Computed values

With r²SCAN shifted to the HSE06 gap, we obtain for LiAmW2O8 in P2/c, No. 13 a n(0) of 2.04, an optical permittivity ε_opt of 4.16, a refractive index at a wavelength of 589 nm of 2.09, a long-wavelength birefringence of 0.117, an optical anisotropy Δn (589 nm) of 0.136 and an Abbe number of 21.

With r²SCAN, we obtain for CaMgAg4Ga2 in R-3m, No. 166 a DOS(E_F) of 0.32 per eV per atom.

With r²SCAN, we obtain for Sc3Ni3In in Cmcm, No. 63 a computed bandgap of 0.00 eV.

With r²SCAN, we obtain for Mn2PdS4 in Fd-3m a volume magnetization μ_0M of 0.57 T and a spin polarization P at the Fermi energy of 77 %.

Calculations on C6H6BrN5 in P21 with r²SCAN+rVV10 yield a ⟨q_Bader⟩(C) of 0.36 e, a ⟨q_Bader⟩(H) of 0.27 e, a ⟨q_Bader⟩(N) of -0.62 e and a ⟨q_Bader⟩(Br) of -0.72 e.

Calculations on Zn2InSiAs4 in I-42m, No. 121 with r²SCAN yield a shear modulus of 23.3 GPa, a Young modulus of 62.8 GPa, a Poisson's ratio of 0.35, a calculated density of 5.13 g/cm³, an inverse volume compressibility of 67.7 GPa and a universal elastic anisotropy index of 0.72.

With r²SCAN, we obtain for PdPt2Au9 in P4/mmm, No. 123 a ⟨q_Bader⟩(Pd) of 0.08 e, a ⟨q_Bader⟩(Pt) of -0.11 e and a ⟨q_Bader⟩(Au) of 0.02 e.

Calculations on YPd2Ge2 in P4/nmm, No. 129 with r²SCAN yield a volume-specific absorption cross-section σ_abs/V of a small sphere in H₂O (400–700 nm) of 25 μm²/μm³ and a volume-specific absorption cross-section σ_abs/V of a small sphere in H₂O (700–1350 nm) of 5.8 μm²/μm³.